{"formula": "CsLuZnS3", "sg": "No. 63", "xc": "DD-r2SCANH with spin-orbit coupling", "calculated band gap [eV]": 4.5}
{"formula": "Zr3CoGa3", "sg": "C2/m", "xc": "r²SCAN", "volume [Å³/atom]": 18}
{"formula": "ThAsTe", "sg": "No. 129", "xc": "r²SCAN", "magnetic moment [μB/atom]": 0.0}
{"formula": "KMgSb", "sg": "No. 129", "xc": "r²SCAN", "shear modulus [GPa]": 16, "Young's modulus [GPa]": 40}
{"formula": "HgCrO4", "sg": "Cmcm", "case": "(111) surface, no spin", "xc": "r²SCAN", "surface energy [J/m2]": 0.3}
{"formula": "CeNi(BO3)2", "sg": "No. 148", "xc": "r2SCAN+U", "capacity on filling it with Li [mAh/g]": 83}
{"formula": "NaCu3Sb2", "sg": "R-3m", "xc": "r²SCAN", "volume [Å³/atom]": 20}
{"formula": "TiW7", "sg": "No. 229", "case": "point defect Cu_i", "xc": "r²SCAN", "volume that one added Cu atom takes up [Å³]": 16.5, "change of the cell's net moment with one Cu atom added [μB]": 0.00}
{"formula": "Ti8Si8C", "sg": "No. 6", "case": "spin-unpolarized", "xc": "r²SCAN", "density [g/cm³]": 4.26, "cohesive energy [eV/atom]": 5.49, "states at Fermi level [per eV per atom]": 0.431}
{"formula": "GaTi2F9", "sg": "No. 164", "xc": "r²SCAN", "volume [Å³/atom]": 15}
{"formula": "Ag2ZnSnTeS3", "sg": "No. 8", "xc": "G0W0@r2SCAN (with r2SCAN's spin-orbit coupling added)", "calculated least direct gap by G0W0 with spin-orbit coupling [eV]": 0.97, "calculated excess of the least direct gap over the band gap by G0W0 with spin-orbit coupling [eV]": 0.00}
{"formula": "Ho3AlC3", "sg": "Pnma", "xc": "r2SCAN+D4", "volume [Å³/atom]": 15}
{"formula": "BaCu", "sg": "No. 194", "xc": "rev-vdW-DF2", "magnetic moment [μB/atom]": 0.0}
{"formula": "YbAgAl2", "sg": "No. 166", "xc": "r²SCAN", "calculated band gap [eV]": 0.0}
{"formula": "Sr4GeAs4", "sg": "P-43n", "xc": "HSE06", "calculated least direct gap [eV]": 1.41}
{"formula": "SrTi7Co16Ge8", "sg": "No. 225", "xc": "r²SCAN", "formation energy [eV/atom]": -0.4}